Computed values

| Compound | System | Theory | Remark | Initial-state contribution to the O 1s binding energy shift from the average over O atoms in the defect-free film [eV] | Initial-state chemical shift of the O 1s XPS binding energy from the same atom's defect-free value [eV] |
|---|---|---|---|---|---|
| amorphous InGaZnO4 | O atom (bonded to 2 In and 2 Zn; 3.60 Å from the defect) at interstitial H (charge -1; as a hydroxyl; nearest metals Ga at 2.7 Å, In at 2.8 Å, In at 2.8 Å, Zn at 2.9 Å and In at 2.9 Å) | r²SCAN | not checked against measurements; a learned potential made the glass; it may ionize in a larger cell; metals trap two of the electrons, and in HSE06 such forms are almost never as stable as charge +1; without the cell's charged background, about 0.2 eV higher per unit of positive charge; with the core hole its sign may differ | -0.45 | 0.10 |
| amorphous In-Zn-O with In:Zn = 1:2 | O atom (bonded to 1 In and 3 Zn; 3.14 Å from the defect) at an O vacancy (charge 0; the missing O was bonded to 2 In and 2 Zn; nearest metals In at 1.5 Å, Zn at 1.9 Å, In at 2.6 Å, Zn at 3.0 Å and Zn at 3.0 Å) | r²SCAN | not checked against measurements; a learned potential made the glass; with the core hole its sign may differ | 0.33 | 0.01 |
| amorphous In-Ga-Zn oxide (In:Ga:Zn = 5:1:3) | O atom (bonded to 2 In and 1 Zn; to 1 In and 2 Zn without the defect; 3.42 Å from the defect) at interstitial H (charge -1; as a hydroxyl; nearest metals Zn at 2.6 Å, In at 2.6 Å, Zn at 3.0 Å, In at 3.0 Å and In at 3.2 Å) | r²SCAN | not checked against measurements; a learned potential made the glass; it may ionize in a larger cell; metals trap two of the electrons, and in HSE06 such forms are almost never as stable as charge +1; includes a lasting rearrangement of the glass; without the cell's charged background, about 0.2 eV higher per unit of positive charge; with the core hole its sign may differ | -0.46 | -0.11 |
| a-In2O3 | O atom (bonded to 3 In; to 4 In without the defect; 2.03 Å from the defect) at an O vacancy (charge +2; the missing O was bonded to 3 In; nearest metals In at 2.1 Å, In at 2.5 Å, In at 3.3 Å, In at 3.4 Å and In at 3.5 Å) | r²SCAN | not checked against measurements; a learned potential made the glass; includes a lasting rearrangement of the glass; without the cell's charged background, about 0.2 eV higher per unit of positive charge; with the core hole its sign may differ | 0.30 | 0.24 |
| amorphous indium gallium zinc oxide with an atomic ratio of In:Ga:Zn = 2:1:2 | O atom (bonded to 3 In; to 3 In and 1 Ga without the defect; 3.45 Å from the defect) at an O vacancy (charge 0; the missing O was bonded to 3 In and 1 Ga; nearest metals Ga at 1.8 Å, In at 2.0 Å, In at 2.4 Å, In at 2.5 Å and Ga at 3.5 Å) | r²SCAN | not checked against measurements; a learned potential made the glass; with the core hole its sign may differ | -0.51 | -0.50 |
| amorphous indium gallium zinc oxide with an atomic ratio of In:Ga:Zn = 2:2:1 | O atom (bonded to 1 In, 1 Ga and 1 Zn; 3.74 Å from the defect) at interstitial H (charge -1; as a hydroxyl; nearest metals In at 2.6 Å, In at 2.6 Å, In at 2.8 Å, Zn at 3.1 Å and In at 3.2 Å) | r²SCAN | not checked against measurements; a learned potential made the glass; metals trap two of the electrons, and in HSE06 such forms are almost never as stable as charge +1; includes a lasting rearrangement of the glass; without the cell's charged background, about 0.2 eV higher per unit of positive charge; with the core hole its sign may differ | 0.17 | 0.01 |
| amorphous In-Ga-O with In:Ga = 1:1 | O atom (bonded to 1 In and 2 Ga; 3.62 Å from the defect) at an O vacancy holding one H (charge -1; as H on metal; the missing O was bonded to 1 In and 2 Ga; nearest metals In at 1.5 Å, Ga at 1.7 Å, Ga at 2.7 Å, Ga at 3.5 Å and In at 3.7 Å) | r²SCAN | not checked against measurements; a learned potential made the glass; metals trap two of the electrons, and in HSE06 such forms are almost never as stable as charge +1; without the cell's charged background, about 0.2 eV higher per unit of positive charge; with the core hole its sign may differ | 0.31 | -0.11 |
| amorphous Ga-Zn oxide (Ga:Zn = 2:1) | O atom (bonded to 2 Ga and 2 Zn; to 2 Ga and 1 Zn without the defect; 3.72 Å from the defect) at interstitial H (charge +1; as a hydroxyl; nearest metals Zn at 2.3 Å, Ga at 2.4 Å, Zn at 2.6 Å, Zn at 2.8 Å and Ga at 3.1 Å) | r²SCAN | not checked against measurements; a learned potential made the glass; without the cell's charged background, about 0.2 eV higher per unit of positive charge; with the core hole its sign may differ | 0.61 | 0.19 |
| amorphous indium gallium zinc oxide with an atomic ratio of In:Ga:Zn = 1:1:4 | O atom (bonded to 1 In, 1 Ga and 2 Zn; 3.65 Å from the defect) at an O vacancy (charge +2; the missing O was bonded to 1 In and 3 Zn; nearest metals Zn at 2.4 Å, Zn at 2.4 Å, Zn at 2.4 Å, In at 2.6 Å and Zn at 3.1 Å) | r²SCAN | not checked against measurements; a learned potential made the glass; includes a lasting rearrangement of the glass; without the cell's charged background, about 0.2 eV higher per unit of positive charge; with the core hole its sign may differ | -0.22 | 0.06 |
| amorphous indium gallium zinc oxide with an atomic ratio of In:Ga:Zn = 1:3:6 | O atom (bonded to 4 Zn; 2.87 Å from the defect) at interstitial H (charge +1; as a hydroxyl; nearest metals Zn at 2.4 Å, Zn at 2.5 Å, Zn at 2.6 Å, Zn at 2.8 Å and Zn at 2.9 Å) | r²SCAN | not checked against measurements; a learned potential made the glass; includes a lasting rearrangement of the glass; without the cell's charged background, about 0.2 eV higher per unit of positive charge; with the core hole its sign may differ | 0.07 | -0.43 |
| amorphous indium gallium zinc oxide with an atomic ratio of In:Ga:Zn = 1:3:2 | O atom (bonded to 2 Ga and 1 Zn; 3.86 Å from the defect) at an O vacancy holding one H (charge -1; as H on metal; the missing O was bonded to 1 In and 2 Ga; nearest metals Ga at 1.5 Å, Ga at 1.7 Å, In at 2.7 Å, Zn at 3.1 Å and In at 3.5 Å) | r²SCAN | not checked against measurements; a learned potential made the glass; metals trap two of the electrons, and in HSE06 such forms are almost never as stable as charge +1; without the cell's charged background, about 0.2 eV higher per unit of positive charge; with the core hole its sign may differ | -0.47 | -0.23 |
| amorphous In-Zn oxide (In:Zn = 1:3) | O atom (bonded to 1 In and 3 Zn; to 1 In and 4 Zn without the defect; 3.76 Å from the defect) at interstitial H (charge -1; as a hydroxyl; nearest metals Zn at 2.3 Å, Zn at 2.4 Å, In at 2.7 Å, Zn at 2.7 Å and Zn at 2.8 Å) | r²SCAN | not checked against measurements; a learned potential made the glass; it may ionize in a larger cell; metals trap two of the electrons, and in HSE06 such forms are almost never as stable as charge +1; without the cell's charged background, about 0.2 eV higher per unit of positive charge; with the core hole its sign may differ | -0.18 | -0.05 |
| amorphous In-Ga-Zn oxide (In:Ga:Zn = 2:1:1) | O atom (bonded to 2 In, 1 Ga and 1 Zn; 3.83 Å from the defect) at interstitial H (charge -1; as a hydroxyl; nearest metals In at 2.6 Å, In at 2.6 Å, Ga at 2.6 Å, In at 3.0 Å and In at 3.1 Å) | r²SCAN | not checked against measurements; a learned potential made the glass; it may ionize in a larger cell; metals trap two of the electrons, and in HSE06 such forms are almost never as stable as charge +1; includes a lasting rearrangement of the glass; without the cell's charged background, about 0.2 eV higher per unit of positive charge; with the core hole its sign may differ | 0.08 | -0.45 |
| amorphous In-Ga oxide (In:Ga = 1:5) | O atom (bonded to 1 In and 2 Ga; 3.27 Å from the defect) at an O vacancy (charge +2; the missing O was bonded to 4 Ga; nearest metals Ga at 2.2 Å, Ga at 2.2 Å, Ga at 2.5 Å, Ga at 2.7 Å and Ga at 3.5 Å) | r²SCAN | not checked against measurements; a learned potential made the glass; without the cell's charged background, about 0.2 eV higher per unit of positive charge; with the core hole its sign may differ | -0.12 | 0.15 |
| amorphous Ga-Zn-O with Ga:Zn = 5:1 | O atom (bonded to 3 Ga; 2.87 Å from the defect) at an O vacancy (charge +2; the missing O was bonded to 3 Ga and 1 Zn; nearest metals Ga at 1.9 Å, Zn at 2.4 Å, Ga at 2.4 Å, Ga at 2.5 Å and Ga at 3.2 Å) | r²SCAN | not checked against measurements; a learned potential made the glass; without the cell's charged background, about 0.2 eV higher per unit of positive charge; with the core hole its sign may differ | 0.50 | 0.29 |
| amorphous In-Ga-Zn oxide (In:Ga:Zn = 3:1:1) | O atom (bonded to 1 In, 1 Ga and 2 Zn; 3.56 Å from the defect) at an O vacancy holding one H (charge +1; as H on metal; the missing O was bonded to 2 In and 1 Zn; nearest metals In at 1.9 Å, In at 2.2 Å, Zn at 3.0 Å, Ga at 3.2 Å and In at 3.7 Å) | r²SCAN | not checked against measurements; a learned potential made the glass; includes a lasting rearrangement of the glass; without the cell's charged background, about 0.2 eV higher per unit of positive charge; with the core hole its sign may differ | 0.83 | 0.36 |
| amorphous In-Ga-Zn oxide (In:Ga:Zn = 3:2:1) | O atom (neighbours Ga at 1.89 Å (which has 3 O), Zn at 1.93 Å (4 O), In at 2.11 Å (5 O); 3.18 Å from the defect) at an O vacancy (charge 0; the missing O was bonded to 2 In, 1 Ga and 1 Zn; nearest metals Zn at 1.7 Å, Ga at 1.7 Å, In at 2.6 Å, In at 3.0 Å and In at 3.7 Å) | r²SCAN | not checked against measurements; a learned potential made the glass; with the core hole its sign may differ | -0.37 | -0.25 |
| amorphous indium gallium zinc oxide with an atomic ratio of In:Ga:Zn = 1:1:2 | O atom (bonded to 2 In and 2 Zn; 2.37 Å from the defect) at interstitial H (charge -1; as a hydroxyl; nearest metals Zn at 2.4 Å, Zn at 2.5 Å, Zn at 2.6 Å, In at 2.8 Å and Zn at 3.1 Å) | r²SCAN | not checked against measurements; a learned potential made the glass; it may ionize in a larger cell; metals trap two of the electrons, and in HSE06 such forms are almost never as stable as charge +1; without the cell's charged background, about 0.2 eV higher per unit of positive charge; with the core hole its sign may differ | -0.29 | -0.07 |
| a-Ga2O3 | O atom (bonded to 3 Ga; 3.25 Å from the defect) at interstitial H (charge +1; as a hydroxyl; nearest metals Ga at 2.2 Å, Ga at 2.3 Å, Ga at 2.6 Å, Ga at 2.9 Å and Ga at 2.9 Å) | r²SCAN | not checked against measurements; a learned potential made the glass; includes a lasting rearrangement of the glass; without the cell's charged background, about 0.2 eV higher per unit of positive charge; with the core hole its sign may differ | -0.41 | 0.17 |
| amorphous indium gallium zinc oxide with an atomic ratio of In:Ga:Zn = 4:1:1 | O atom (bonded to 3 In; 3.99 Å from the defect) at interstitial H (charge +1; as a hydroxyl; nearest metals In at 2.3 Å, In at 2.6 Å, Zn at 2.6 Å, In at 2.6 Å and In at 2.8 Å) | r²SCAN | not checked against measurements; a learned potential made the glass; without the cell's charged background, about 0.2 eV higher per unit of positive charge; with the core hole its sign may differ | -0.04 | 0.15 |
| amorphous In-Ga-O with In:Ga = 2:1 | O atom (bonded to 2 In and 1 Ga; 2.53 Å from the defect) at an O vacancy holding one H (charge -1; as H on metal; the missing O was bonded to 3 In and 1 Ga; nearest metals In at 1.7 Å, Ga at 2.2 Å, In at 2.2 Å, Ga at 2.5 Å and Ga at 3.5 Å) | r²SCAN | not checked against measurements; a learned potential made the glass; metals trap two of the electrons, and in HSE06 such forms are almost never as stable as charge +1; without the cell's charged background, about 0.2 eV higher per unit of positive charge; with the core hole its sign may differ | 0.04 | 0.62 |
| amorphous In-Ga-Zn oxide (In:Ga:Zn = 3:1:2) | O atom (bonded to 2 In, 1 Ga and 1 Zn; to 2 In and 1 Ga without the defect; 3.28 Å from the defect) at interstitial H (charge +1; as a hydroxyl; nearest metals Zn at 2.3 Å, Zn at 2.3 Å, In at 2.6 Å, In at 2.9 Å and In at 3.0 Å) | r²SCAN | not checked against measurements; a learned potential made the glass; without the cell's charged background, about 0.2 eV higher per unit of positive charge; with the core hole its sign may differ | 0.84 | 0.22 |
| amorphous In-Ga-Zn oxide (In:Ga:Zn = 4:2:3) | O atom (bonded to 2 In and 1 Zn; 2.90 Å from the defect) at an O vacancy holding two H (charge +2; as one H on metal and a hydroxyl; the missing O was bonded to 1 In, 1 Ga and 2 Zn; nearest metals Ga at 1.8 Å, Zn at 2.1 Å, In at 2.5 Å, Zn at 2.9 Å and Zn at 3.5 Å) | r²SCAN | not checked against measurements; a learned potential made the glass; without the cell's charged background, about 0.2 eV higher per unit of positive charge; with the core hole its sign may differ | -0.12 | 0.23 |
| amorphous indium gallium zinc oxide with an atomic ratio of In:Ga:Zn = 1:2:1 | O atom (bonded to 1 In, 1 Ga and 2 Zn; 3.28 Å from the defect) at interstitial H (charge -1; as H on metal; nearest metals Ga at 1.6 Å, Zn at 2.1 Å, Ga at 2.7 Å, Ga at 3.1 Å and Ga at 3.2 Å) | r²SCAN | not checked against measurements; a learned potential made the glass; usually not the lowest form at this charge; includes a lasting rearrangement of the glass; without the cell's charged background, about 0.2 eV higher per unit of positive charge; with the core hole its sign may differ | 0.66 | -0.02 |